First-principles data

Calculations on triclinic Zn₆SiGe₂O₁₂ (P1) with r²SCAN yield a D_calc of 4.615 g/cm^3, a mean NN distance of 1.778 angstrom, a unit-cell edge length a of 8.749 angstrom, a b of 8.752 angstrom, a unit-cell parameter c of 8.756 angstrom and a Si–neighbour distance averaged over the 4 closest atoms of 1.641 angstrom.
With HSE06, we obtain for monoclinic Al₄AsPSb₂ (C2) a D_calc of 3.772 g/cm^3, a mean NN distance of 2.470 angstrom, an As–neighbour distance averaged over the 4 closest atoms of 2.471 angstrom and a P–neighbour distance averaged over the 4 closest atoms of 2.397 angstrom.
With HSE06, we obtain for RbK5AsBi (P-6m2) a D_calc of 2.718 g/cm^3, a mean NN distance of 3.469 angstrom, a unit-cell edge length a of 6.131 angstrom, a unit-cell parameter c of 10.60 angstrom, a K–neighbour distance averaged over the 3 closest atoms of 3.649 angstrom and a Rb–neighbour distance averaged over the 3 closest atoms of 3.540 angstrom.
Calculations on monoclinic In₂Ga₂Te₅S (Cm) with r2SCAN+D3(BJ) yield a D_calc of 5.633 g/cm^3, a mean NN distance of 2.606 angstrom, a unit-cell edge length a of 21.68 angstrom, a b of 4.123 angstrom, a unit-cell parameter c of 6.883 angstrom and a β (conventional cell) of 95.28 °.
Calculations on orthorhombic BaSr₂Au₃In₉ (Fmm2) with r²SCAN yield a D_calc of 7.975 g/cm^3, a mean NN distance of 2.922 angstrom, a unit-cell edge length a of 6.601 angstrom, a b of 19.77 angstrom, a unit-cell parameter c of 12.36 angstrom and a Ba–neighbour distance averaged over the 16 closest atoms of 3.733 angstrom.
With r²SCAN, we obtain for monoclinic Ba₃SrLa₂O₆ (C2) a D_calc of 6.386 g/cm^3, a mean NN distance of 2.533 angstrom, a unit-cell edge length a of 6.516 angstrom, a b of 11.37 angstrom, a unit-cell parameter c of 6.507 angstrom and a β (conventional cell) of 109.6 °.
Calculations on monoclinic Na₂LaYTe₄ (P2/m) with PBEsol yield a D_calc of 5.072 g/cm^3, a mean NN distance of 3.127 angstrom, a unit-cell edge length a of 7.745 angstrom, a b of 4.472 angstrom, a unit-cell parameter c of 7.849 angstrom and a β (conventional cell) of 109.2 °.
With HSE06, we obtain for rhombohedral Sc₅AgSeS₇ (R3m) a D_calc of 3.350 g/cm^3, a mean NN distance of 2.513 angstrom, a unit-cell edge length a of 7.651 angstrom, a unit-cell parameter c of 18.66 angstrom, a S–neighbour distance averaged over the 4 closest atoms of 2.566 angstrom and a Se–neighbour distance averaged over the 4 closest atoms of 2.709 angstrom.